Calculated properties

With transition-state theory with Eckart tunneling on ωB97M-V//ωB97X-D3(BJ), we obtain for the gas-phase protolysis CrO2Cl2 + (CH3)2NNH2 → CrO2(CH3N(CH3)NH)Cl + HCl (remark: this method missed its lab check on rates; part of the path wasn't followed, so the barrier may be higher) a base-10 logarithm of the limiting high-pressure rate constant k∞ in cm³ molecule⁻¹ s⁻¹ at 100 °C of -19.6, a base-10 logarithm of the limiting high-pressure rate constant k∞ in cm³ molecule⁻¹ s⁻¹ at 200 °C of -18.8, a base-10 logarithm of the limiting high-pressure rate constant k∞ in cm³ molecule⁻¹ s⁻¹ at 300 °C of -18.2 and a base-10 logarithm of the limiting high-pressure rate constant k∞ in cm³ molecule⁻¹ s⁻¹ at 400 °C of -17.8.